First-principles data

When a free-standing (001)-oriented anatase TiO2 film (I41/amd, 6 cation layers thick) (2×2 cell, with 1 × (O replaced by 2 F) on each face per 57 Å² cell) is calculated with one-shot HSE06 on r2SCAN+rVV10 orbitals and geometries (remark: not checked against measurements; the k-mesh can miss a band edge), the ionisation energy (mean of both faces) is 8.41 eV.
When an isolated SnO2(001) slab of 4 cation planes built from the α-PbO2-like Pbcn phase (Miller indices referred to a 4.7 × 5.7 × 5.2 Å cell, clean surface) is calculated with one-shot HSE06 on r2SCAN+rVV10 orbitals and geometries (remark: not checked against measurements; it may have no barrier to the lower form; only metastable; the k-mesh can miss a band edge), the ionisation energy (face with the higher vacuum level) is 8.45 eV and the ionisation energy (face with the lower vacuum level) is 8.26 eV.
We ran HSE06 on r2SCAN+rVV10 geometries on a free-standing (100) film of 6 cation layers cut from polar orthorhombic (Pca21) ZrO2 (polar axis c, with 2 H2O taken up on each face per 26 Å² cell) (remark: this method missed its lab check; sensitive to the arrangement of H; the k-mesh can miss a band edge) and found that its ionisation energy (from the bulk band edge, mean of both faces) is 7.02 eV.
When a Pca2_1 Hf0.5Zr0.5O2 (001) slab in vacuum (8 cation layers) (polar axis: c, cation order: alternating Hf/Zr planes, in-plane lattice: relaxed, areas: as cut, adsorbates: none, face labels: by as-cut polarization) is calculated with HSE06 on r2SCAN+rVV10 geometries (remark: not checked against measurements; the film left that phase as it relaxed, and what it became depends on the search; the k-mesh can miss a band edge), the ionisation energy (polarization's positive face) is 9.03 eV, the ionisation energy (polarization's negative face) is 9.02 eV, the electron affinity (polarization's positive face) is 3.12 eV, the electron affinity (polarization's negative face) is 3.11 eV and the calculated band gap (counting any surface states) is 5.91 eV.
When a Pca2_1 HfO2 (111) slab in vacuum (6 cation layers) (polar direction [001], 1×2 periodicity, OH⁻/H⁺ adsorbed on the positive/negative surface, 2 of each ion per 90 Å² cell) is calculated with one-shot HSE06 on r2SCAN+rVV10 orbitals and geometries (remark: not checked against measurements; sensitive to the arrangement of H; the k-mesh can miss a band edge), the ionisation energy (polarization's positive face) is 7.26 eV, the ionisation energy (polarization's negative face) is 6.89 eV, the electron affinity (polarization's positive face) is 1.51 eV, the electron affinity (polarization's negative face) is 1.14 eV and the calculated band gap (counting any surface states) is 5.75 eV.
When a free-standing (01-12) film of 3 cation layers cut from α (corundum, R-3c) Al2O3 (indexed on a 4.8 × 4.8 × 13.0 Å cell, bare) is calculated with r2SCAN+rVV10 (remark: not checked against measurements; the k-mesh can miss a band edge), the ionisation energy (face with the higher vacuum level) is 7.67 eV, the ionisation energy (face with the lower vacuum level) is 5.79 eV, the electron affinity (face with the higher vacuum level) is 3.66 eV, the electron affinity (face with the lower vacuum level) is 1.78 eV and the calculated band gap (counting any surface states) is 4.01 eV.
We ran r2SCAN+rVV10 on a free-standing (101) film of 6 cation layers cut from tetragonal (P42/nmc) ZrO2 (indexed on a 3.6 × 3.6 × 5.2 Å cell, bare, doped with 2 Y for Zr and 1 O vacancy per 45 Å² cell, dopants in the middle layers) (remark: not checked against measurements; the doped film is only metastable; the k-mesh can miss a band edge) and found that its ionisation energy (face with the higher vacuum level) is 7.14 eV, its ionisation energy (face with the lower vacuum level) is 7.09 eV, its electron affinity (face with the higher vacuum level) is 2.90 eV, its electron affinity (face with the lower vacuum level) is 2.85 eV and its calculated band gap (counting any surface states) is 4.24 eV.
When a Pca2_1 Hf0.5Zr0.5O2 (100) slab in vacuum (6 cation layers) (polar axis c, Hf and Zr in alternate planes, 1×2 cell, bare, doped with 2 Y for Hf and 1 O vacancy per 51 Å² cell, dopants in the second cation layer at the face with the lower vacuum level before doping) is calculated with r2SCAN+rVV10 (remark: not checked against measurements; the doped film is only metastable; the k-mesh can miss a band edge), the ionisation energy (face with the higher vacuum level before doping) is 7.59 eV, the ionisation energy (face with the lower vacuum level before doping) is 7.00 eV, the electron affinity (face with the higher vacuum level before doping) is 3.94 eV, the electron affinity (face with the lower vacuum level before doping) is 3.36 eV and the calculated band gap (counting any surface states) is 3.64 eV.
We ran HSE06 on r2SCAN+rVV10 geometries on a free-standing (0001) film of 2 cation layers cut from wurtzite (P63mc) GaN (2×2 cell, with 3 × (OH⁻ added on the positive face and H⁺ added on the negative face) per 35 Å² cell) (remark: this method missed its lab check; sensitive to the arrangement of H; the k-mesh can miss a band edge) and found that its ionisation energy (from the bulk band edge, polarization's positive face) is 7.38 eV and its ionisation energy (from the bulk band edge, polarization's negative face) is 4.96 eV.